(11-20)-oriented BiBr6CsGe surface [#149], film 7.3 angstroms in thickness
functional: r2SCAN
ionization potential: 6.95 eV

(010)-oriented Mg3N4SnSr surface [#8], film 6.9 angstroms in thickness
functional: r2SCAN
ionization potential: 4.07 eV

(010)-oriented sodium carbide surface [#71], film 13.5 angstroms in thickness
functional: HSE12
ionization potential: 6.33 eV

(11-20)-oriented Br6K3La surface [#148], film 4.1 angstroms in thickness
functional: PBEsol
ionization potential: 5.90 eV

(010)-oriented La2O6ScTi surface [#14], film 11.3 angstroms in thickness
functional: r2SCAN
ionization potential: 2.83 eV

stishovite (SiO2) [P42/mnm], (001) surface, 9.4 Å film
functional: HSEsol
ionization potential: 7.94 eV
experimental value: SiO2 (amorphous): ionisation energy = 9.4 eV

(10-10)-oriented NiAs-type barium oxide surface [#194], film 13.0 angstroms in thickness
functional: BLYP
ionization potential: 0.85 eV
experimental value: BaO (Fm-3m): ionisation energy = 5 eV (photoemission threshold)

(100)-oriented Pb4S5Sn surface [#87], film 9.3 angstroms in thickness
functional: LDA
remark: doubtful: the cells may differ in a second way, such as a distortion that only some of them made, so their differences needn't come from the stated change
ionization potential: 4.80 eV

(100)-oriented Al3As2P surface [#36], film 11.9 angstroms in thickness
functional: TASK
ionization potential: 5.95 eV

(100)-oriented MgO2Zn surface [#129], film 7.5 angstroms in thickness
functional: LDA
ionization potential: 4.82 eV

(110)-oriented Mg2STe surface [#122], film 4.3 angstroms in thickness
functional: MS1
ionization potential: 6.31 eV

CoC4N2H4Cl2, 2D sheet
functional: HSEsol
ionization potential: 6.47 eV

(010)-oriented As3GaIn3N surface [#8], film 8.1 angstroms in thickness
functional: PBEsol
ionization potential: 5.13 eV

(001)-oriented zinc oxide surface [#62], film 10.4 angstroms in thickness
functional: PBEsol
ionization potential: 5.39 eV
experimental value: ZnO (P63mc): ionisation energy = 7.3 eV (n-type, depends on adsorbed gases)

MgSnO2 [Pmm2], sheet, 2 layers
functional: r2SCAN
remark: doubtful
ionization potential: 3.85 eV

(100)-oriented Al4GaN5 surface [#82], film 3.5 angstroms in thickness
functional: LDA
ionization potential: 5.74 eV

(11-20)-oriented sodium azide surface [#166], film 10.9 angstroms in thickness
functional: HSE03
ionization potential: 6.02 eV

(11-20)-oriented In5N3P2 surface [#160], film 5.6 angstroms in thickness
functional: HSE06
ionization potential: 5.53 eV

C3NH5Br [P-1], sheet, 2 layers
functional: optPBE-vdW
ionization potential: 6.89 eV

B4P3As [P3m1], (11-20) surface, 6.5 Å film
functional: PBEsol
ionization potential: 5.56 eV

(001)-oriented FGaMoO4 surface [#129], film 8.0 angstroms in thickness
functional: HSE06
ionization potential: 9.15 eV

RbScTe2 [P63/mmc], (11-20) surface, 8.5 Å film
functional: HSE06
ionization potential: 4.72 eV

(100)-oriented Ag3AsSe4 surface [#31], film 11.9 angstroms in thickness
functional: PBEsol
ionization potential: 4.91 eV

cadmium iodide [#164], 2D sheet, layer count 3
functional: LDA
ionization potential: 6.53 eV

Cd3HgSe4 [Pmc21], (110) surface, 11.3 Å film
functional: r2SCAN
ionization potential: 5.92 eV

BaTiO3 [C2/m], (001) surface, 18.1 Å film
functional: HISS+SOC
ionization potential: 7.69 eV

Mo2SSe2Te, 2D sheet
functional: mBEEF
remark: doubtful
ionization potential: 5.26 eV

In2GaP2Sb [Cm], (010) surface, 4.2 Å film
functional: r2SCAN
ionization potential: 5.39 eV

(11-20)-oriented AlO6ScY2 surface [#148], film 10.9 angstroms in thickness
functional: PBEsol
ionization potential: 6.01 eV

(010)-oriented SSe2Y2 surface [#71], film 8.4 angstroms in thickness
functional: PBEsol
ionization potential: 5.30 eV

(010)-oriented In3S6Sb surface [#11], film 7.7 angstroms in thickness
functional: r2SCAN
ionization potential: 6.46 eV

(10-11)-oriented As2O6Ra surface [#162], film 7.0 angstroms in thickness
functional: r²SCAN+rVV10
ionization potential: 6.18 eV